With PBEsol ΔSCF on r2SCAN+rVV10 geometries, we obtain for a C atom (in C3H7Cl3MoO; bonded to H, O and 2 C) of the adsorbed product of the step O-MoCl4* + iPrOH → O-MoCl3(OiPr)* + HCl (earlier: MoCl5 binds at O-H and loses Cl as HCl) on (101) face of alpha-cristobalite SiO2 carrying 4.9 hydroxyls per square nanometre as single silanols (θ = 0.61 nm⁻²) (remark: not checked against measurements; the product may have lower forms) a core-level C 1s binding-energy shift (relative to C bonded to H, O and 2 C in gaseous iPrOH) of 0.07 eV.